formula & symmetry & case & theory & remark & result \\
\hline
Hf3TiCr2Si4 & Amm2 & - & optB86b-vdW & doubtful: it includes the strain energy of another functional's geometry & formation energy -0.61 eV per atom \\
Ba4SrSn3O12 & Im-3m & neutral Sn vacancy, 40-atom cell, from the pure elements & vdW-DF-C09 & doubtful: it includes the strain energy of another functional's geometry & formation energy 11.29 eV \\